{"formula": "zinc oxide (ZnO)", "case": "vacancy–sulfur complex (V_O–S_O), charge 0", "xc": "r2SCAN", "QTAIM charge of a single Zn atom 3.7 Å away from the defect centre [e]": 1.20, "QTAIM charge of a single O atom 3.9 Å away from the defect centre [e]": -1.27, "QTAIM charge of a single O atom 4.1 Å away from the defect centre [e]": -1.27, "QTAIM charge of a single O atom 4.2 Å away from the defect centre [e]": -1.27, "average net Bader charge of 2 oxygen atoms at a distance of 4.5 Å from the defect centre [e]": -1.27}
{"formula": "amorphous InGaZnO4 bearing 6.9 OH groups per square nanometer", "case": "surface Zn atom (bonded to H and 3 O; 3.4 Å below the adsorbate-free surface's top heavy atom) beside intact adsorbed SiHCl3, coverage 0.86 per nm²", "xc": "r2SCAN on r2SCAN+rVV10 geometries", "remark": "one small patch, and a learned potential made the glass; the surface is metastable, as it has a lower form; at best metastable, as a reacted form is lower; a bond of the surface opens", "Q_Bader of Zn (ground state) [e]": 1.24, "Q_Bader of Zn (final state, incl. core-hole charge) [e]": 1.80}